Simulation summary

The reaction SiHCl3(g) → SiCl3* + H* (dissociative adsorption) at the two atoms of the upper terrace's last dimer (bare Si and bare Si) on clean Si(001)-2×1 with rebonded SB steps (4.73 nm² cell) was studied in r²SCAN+rVV10 (remark: the steps were kept buckled, though a level form with spins is lower in some methods), where its zero-point correction to E_a from the adsorbed state equals -0.03 eV, its zero-point vibrational contribution to the energy of the activated complex, relative to the separated reactants equals -0.02 eV, its zero-point energy correction to the adsorption energy before reaction equals 0.01 eV and its zero-point vibrational energy (ZPVE) correction to the reaction energy of the product relative to the separated reactants equals 0.02 eV.
The etch step (*O)2SiF2 + COF2(g) → (*O)SiF3 + *OCOF (COF2 breaking the Si-O back bond) on α-quartz SiO2(0001) with 9.7 F per nm² (1.44 nm² cell) was studied in r²SCAN+rVV10, where its ZPE(TS) − ZPE(adsorbed reactant) equals 0.01 eV, its zero-point energy difference, transition state minus isolated reactants equals 0.03 eV, its ZPE correction to the reactant adsorption energy equals 0.02 eV and its change in zero-point energy from the separated reactants to the product equals 0.05 eV.